Computed values

HSE06 run on HfZrO4 (Pc), W_Hf-Si_Hf associate, polar orthorhombic phase, Hf and Zr in alternate (001) planes, charge 0, spin 1, about C1 symmetry, nucleus: W with 7 O at 1.97 to 2.37 Å, part of the defect and with the most spin (remark: transition-metal guests' couplings missed their lab check; the orbital term is left out, and may be large; the isotropic part lacks core polarization; in a test radical the isotropic part was over 25% off the all-electron value) finished: ¹⁸³W anisotropic HFCC (A∥ − A_iso)/2 = 10.7 MHz